{"formula": "Zn2SiO4 phase II", "xc": "DFT-PBEsol", "enthalpy of formation [eV atom⁻¹]": -2.10, "experiment": "Zn2SiO4 (R-3): formation enthalpy = -1643.1 kJ/mol (298 K)"}
{"formula": "trigonal ordered Hg0.375Zn0.625S", "sg": "P3m1, trigonal", "xc": "MACE-MPA-0 (machine-learned potential)", "remark": "without LO-TO splitting", "highest phonon wavenumber at q = 0 (without LO–TO splitting) [cm-1]": 312}
{"formula": "rhombohedral Cs4HfGeCl12", "sg": "R-3m, rhombohedral", "xc": "DFT (LDA)", "theoretical band gap [eV]": 2.40}
{"formula": "B2 AlRu", "sg": "Pm-3m, cubic", "xc": "DFT-PBE", "density of states N(E) averaged over approximately E_F ± 0.2 eV [states/eV per atom]": 0.814, "avg. Fermi velocity v_F [10⁵ m/s]": 5.438}
{"formula": "CsRbGe2Cl6", "sg": "P4/mmm", "xc": "DFT-PBE", "directional harmonic mean hole mass ⟨1/m_h*⟩⁻¹ [m_0]": 0.068}
{"formula": "monoclinic CaBrCl", "sg": "P2/m, monoclinic", "case": "biaxial ε_∥ = +2.4%, (001) plane", "xc": "DFT-PBEsol", "total (electronic + ionic) dielectric constant": 7.6}
{"formula": "monoclinic ordered Ta0.25Nb0.75S2", "sg": "P2/m, monoclinic", "case": "biaxial ε_∥ = +1%, (001) plane", "xc": "PBE+D3(BJ)", "longest S bond length in the first coordination shell [Å]": 2.478, "strain perpendicular to the (001) plane [%]": -0.387}
{"formula": "trigonal YAlInN3", "sg": "P3m1, trigonal", "xc": "PBE+SOC", "theoretical minimum vertical band gap [eV]": 1.988}
{"formula": "rhombohedral CdI2", "sg": "R-3m, rhombohedral", "xc": "rev-vdW-DF2", "arithmetic mean of the Voigt and Reuss shear moduli [GPa]": 8.66, "VRH Young's modulus [GPa]": 22.17, "single-crystal elastic constant C11 [GPa]": 41.10, "single-crystal elastic constant C12 [GPa]": 14.51, "single-crystal elastic constant C13 [GPa]": 7.78, "experiment": "CdI2 (CdI2 type, P-3m1): shear modulus = 8.51 GPa (298 K, Hill average of single-crystal elastic constants, Brillouin scattering)"}
{"formula": "monoclinic ordered Hf0.5Zr0.5Cl4", "sg": "P2, monoclinic", "xc": "DFT-HSE06", "theoretical minimum vertical band gap [eV]": 4.905}
{"formula": "VSnS4", "case": "freestanding sheet", "xc": "DFT-PBE", "density of states N(E) averaged over approximately E_F ± 0.2 eV [states/eV per atom]": 0.406, "near-E_F spin polarization [%]": 63.81, "maximum spin magnetic moment on a single atom [μB]": 0.748}
{"formula": "1T-PtTe2", "xc": "rev-vdW-DF2", "density of states N(E) averaged over approximately E_F ± 0.2 eV [states/eV per atom]": 0.426}
{"formula": "CaFe2O4-type NaCr2O4", "xc": "PBE+U", "net magnetization [μB per atom]": 0.71}
{"formula": "orthorhombic RbKTe3", "sg": "Cmc2_1, orthorhombic", "xc": "DFT-PBEsol", "directional harmonic mean hole mass ⟨1/m_h*⟩⁻¹ [m_0]": 0.477}
{"formula": "fcc Au", "xc": "SCAN", "density of states N(E) averaged over approximately E_F ± 0.2 eV [states/eV per atom]": 0.275, "avg. Fermi velocity v_F [10⁵ m/s]": 13.93}
{"formula": "trigonal Zr2GeSiO8", "sg": "P3, trigonal", "case": "uniaxially strained by -0.75% along [11-20]", "xc": "HSE06@PBE", "theoretical minimum vertical band gap [eV]": 6.297}
{"formula": "monoclinic Zr2TaNbN4", "sg": "P2/m, monoclinic", "case": "P = 8 GPa", "xc": "DFT-PBE", "V/N [A^3/atom]": 11.0}
{"formula": "cubic perovskite PbHfO3", "xc": "DFT-PBEsol", "remark": "doubtful", "directional harmonic mean hole mass ⟨1/m_h*⟩⁻¹ [m_0]": 0.459}
{"formula": "trigonal ZrCr2MoN4", "sg": "P3m1, trigonal", "xc": "DFT-PBEsol", "remark": "not the ground state", "net magnetization [μB per atom]": 0.43}
{"formula": "Sn2GeSe6", "case": "freestanding sheet, strained +6% along both in-plane axes", "xc": "DFT (LDA)", "theoretical band gap [eV]": 0.62}
{"formula": "NiAs-type SnCu", "case": "P = 3 GPa", "xc": "DFT-PBE", "density of states N(E) averaged over approximately E_F ± 0.2 eV [states/eV per atom]": 0.335, "avg. Fermi velocity v_F [10⁵ m/s]": 11.52}
{"formula": "rhombohedral CaY2CrO6", "sg": "R-3, rhombohedral", "case": "P = 4 GPa", "xc": "LAK", "V/N [A^3/atom]": 12.6}
{"formula": "PbGeTi2O6", "sg": "P4/mmm", "xc": "SevenNet-l3i5 (machine-learned potential)", "enthalpy of formation [eV atom⁻¹]": -2.12}
{"formula": "rock salt RbBr", "sg": "Fm-3m, cubic", "xc": "GW (G₀W₀@PBE)", "theoretical band gap [eV]": 6.78, "experiment": "band gap = 7.2 eV (NaCl structure)"}